{"compound": "Mo3GeSi5", "space_group": "I4mm", "system": "-1% equibiaxial strain in (110)", "method": "PBEsol+DMFT", "largest lasting moment of a d shell in the paramagnet [μB]": 0.000, "largest instantaneous moment of a d shell [μB]": 1.678, "mass enhancement of the quasiparticles": 1.055}
{"compound": "PdPt7", "space_group": "Fm-3m", "system": "P = 6 GPa", "method": "PBEsol+DMFT", "largest lasting moment of a d shell in the paramagnet [μB]": 0.097, "largest instantaneous moment of a d shell [μB]": 0.756, "mass enhancement of the quasiparticles": 1.018}
{"compound": "VLiPO", "space_group": "Pmma", "method": "PBEsol+DMFT", "largest lasting moment of a d shell in the paramagnet [μB]": 0.663, "largest instantaneous moment of a d shell [μB]": 1.784, "mass enhancement of the quasiparticles": 1.713}
{"compound": "InNi2PdSb", "space_group": "P3m1", "system": "+2% equibiaxial strain in (0001)", "method": "PBEsol+DMFT", "largest lasting moment of a d shell in the paramagnet [μB]": 0.101, "largest instantaneous moment of a d shell [μB]": 0.990, "mass enhancement of the quasiparticles": 1.318}
{"compound": "Mo2Au", "space_group": "I4/mmm", "method": "PBEsol+DMFT", "largest lasting moment of a d shell in the paramagnet [μB]": 0.117, "largest instantaneous moment of a d shell [μB]": 1.777, "mass enhancement of the quasiparticles": 1.121}
{"compound": "Ge2MnTe4", "space_group": "R-3m", "method": "PBEsol+DMFT", "largest lasting moment of a d shell in the paramagnet [μB]": 3.606, "largest instantaneous moment of a d shell [μB]": 3.757}
{"compound": "Ni5AlAs", "space_group": "P4/mmm", "method": "PBEsol+DMFT", "largest lasting moment of a d shell in the paramagnet [μB]": 0.036, "largest instantaneous moment of a d shell [μB]": 0.990, "mass enhancement of the quasiparticles": 1.341}
{"compound": "Hf3Nb3GeSi2", "space_group": "P-62m", "method": "PBEsol+DMFT", "largest lasting moment of a d shell in the paramagnet [μB]": 0.064, "largest instantaneous moment of a d shell [μB]": 1.710, "mass enhancement of the quasiparticles": 1.063}
{"compound": "RuCa2LiO6", "space_group": "I4/m", "system": "+1.6% strain along [110], no Poisson relaxation", "method": "PBEsol+DMFT", "largest lasting moment of a d shell in the paramagnet [μB]": 0.525, "largest instantaneous moment of a d shell [μB]": 1.752, "mass enhancement of the quasiparticles": 1.357}
{"compound": "RuSr3O6", "space_group": "C2/m", "system": "-1% uniaxial deformation along [100]", "method": "PBEsol+DMFT", "largest lasting moment of a d shell in the paramagnet [μB]": 1.417, "largest instantaneous moment of a d shell [μB]": 2.092, "mass enhancement of the quasiparticles": 2.286}
{"compound": "C20H14MnO10", "space_group": "P-1", "method": "PBEsol+DMFT", "largest lasting moment of a d shell in the paramagnet [μB]": 4.842, "largest instantaneous moment of a d shell [μB]": 4.857}
{"compound": "Pt4WMo", "space_group": "C2/m", "method": "PBEsol+DMFT", "largest lasting moment of a d shell in the paramagnet [μB]": 0.132, "largest instantaneous moment of a d shell [μB]": 1.776, "mass enhancement of the quasiparticles": 1.042}
{"compound": "Al4AgCoRu3", "space_group": "Fmm2", "system": "+1.2% equibiaxial strain in (001)", "method": "PBEsol+DMFT", "largest lasting moment of a d shell in the paramagnet [μB]": 1.473, "largest instantaneous moment of a d shell [μB]": 1.814, "mass enhancement of the quasiparticles": 2.258}
{"compound": "MoTa4Si3", "space_group": "Cmmm", "system": "P = 2 GPa", "method": "PBEsol+DMFT", "largest lasting moment of a d shell in the paramagnet [μB]": 0.080, "largest instantaneous moment of a d shell [μB]": 1.669, "mass enhancement of the quasiparticles": 1.018}
{"compound": "CoFeMn2C4", "space_group": "I-4", "method": "PBEsol+DMFT", "largest lasting moment of a d shell in the paramagnet [μB]": 0.704, "largest instantaneous moment of a d shell [μB]": 1.988, "mass enhancement of the quasiparticles": 1.915}
{"compound": "MnY3O", "space_group": "P4/mbm", "method": "PBEsol+DMFT", "largest lasting moment of a d shell in the paramagnet [μB]": 3.544, "largest instantaneous moment of a d shell [μB]": 3.684}
{"compound": "Al3Fe2", "space_group": "P-3m1", "method": "PBEsol+DMFT", "remark": "not the ground state", "largest lasting moment of a d shell in the paramagnet [μB]": 0.815, "largest instantaneous moment of a d shell [μB]": 1.853, "mass enhancement of the quasiparticles": 1.984}
{"compound": "PdBaS2", "space_group": "Cmcm", "method": "PBEsol+DMFT", "largest lasting moment of a d shell in the paramagnet [μB]": 0.000, "largest instantaneous moment of a d shell [μB]": 0.789}
{"compound": "VCaS3", "space_group": "Cmc2_1", "method": "PBEsol+DMFT", "largest lasting moment of a d shell in the paramagnet [μB]": 0.673, "largest instantaneous moment of a d shell [μB]": 1.836, "mass enhancement of the quasiparticles": 1.703}
{"compound": "FeZr2Si3", "space_group": "P6_3/mmc", "method": "PBEsol+DMFT", "largest lasting moment of a d shell in the paramagnet [μB]": 0.351, "largest instantaneous moment of a d shell [μB]": 1.704, "mass enhancement of the quasiparticles": 1.220}
{"compound": "CuSrO2", "space_group": "P4/mmm", "system": "at the lattice parameters of SrAgO2", "method": "PBEsol+DMFT", "largest lasting moment of a d shell in the paramagnet [μB]": 0.040, "largest instantaneous moment of a d shell [μB]": 0.541, "mass enhancement of the quasiparticles": 1.039}
{"compound": "PtCo2SiGe", "space_group": "Amm2", "system": "P = 6 GPa", "method": "PBEsol+DMFT", "largest lasting moment of a d shell in the paramagnet [μB]": 0.390, "largest instantaneous moment of a d shell [μB]": 1.432, "mass enhancement of the quasiparticles": 1.661}
{"compound": "Al6Co6Ti", "space_group": "Immm", "method": "PBEsol+DMFT", "largest lasting moment of a d shell in the paramagnet [μB]": 0.424, "largest instantaneous moment of a d shell [μB]": 1.682, "mass enhancement of the quasiparticles": 1.567}
{"compound": "V3CoP4", "space_group": "Pm", "method": "PBEsol+DMFT", "largest lasting moment of a d shell in the paramagnet [μB]": 0.364, "largest instantaneous moment of a d shell [μB]": 1.868, "mass enhancement of the quasiparticles": 1.363}
{"compound": "Al4Fe3", "space_group": "I4/mmm", "method": "PBEsol+DMFT", "largest lasting moment of a d shell in the paramagnet [μB]": 1.331, "largest instantaneous moment of a d shell [μB]": 2.084, "mass enhancement of the quasiparticles": 3.225}
{"compound": "CuNiPt6", "space_group": "I4/mmm", "method": "PBEsol+DMFT", "largest lasting moment of a d shell in the paramagnet [μB]": 0.353, "largest instantaneous moment of a d shell [μB]": 1.081, "mass enhancement of the quasiparticles": 1.179}
{"compound": "FeSbO4", "space_group": "I4_1/a", "system": "P = 6 GPa", "method": "PBEsol+DMFT", "largest lasting moment of a d shell in the paramagnet [μB]": 4.699, "largest instantaneous moment of a d shell [μB]": 4.727}
{"compound": "Ni3Mn2", "space_group": "R-3m", "system": "-3.6% equibiaxial strain in (10-10)", "method": "PBEsol+DMFT", "largest lasting moment of a d shell in the paramagnet [μB]": 0.529, "largest instantaneous moment of a d shell [μB]": 2.096, "mass enhancement of the quasiparticles": 1.736}
{"compound": "Co2AuCu2In", "space_group": "P3m1", "system": "at 16 GPa", "method": "PBEsol+DMFT", "largest lasting moment of a d shell in the paramagnet [μB]": 0.538, "largest instantaneous moment of a d shell [μB]": 1.455, "mass enhancement of the quasiparticles": 1.941}
{"compound": "ZnNiY2O6", "space_group": "R-3", "method": "PBEsol+DMFT", "largest lasting moment of a d shell in the paramagnet [μB]": 0.043, "largest instantaneous moment of a d shell [μB]": 1.178}
{"compound": "Fe9Al2Pt", "space_group": "P-3m1", "method": "PBEsol+DMFT", "largest lasting moment of a d shell in the paramagnet [μB]": 1.824, "largest instantaneous moment of a d shell [μB]": 2.382, "mass enhancement of the quasiparticles": 4.651}
{"compound": "Fe3CrHf4", "space_group": "P4/mmm", "method": "PBEsol+DMFT", "largest lasting moment of a d shell in the paramagnet [μB]": 1.459, "largest instantaneous moment of a d shell [μB]": 2.407, "mass enhancement of the quasiparticles": 1.990}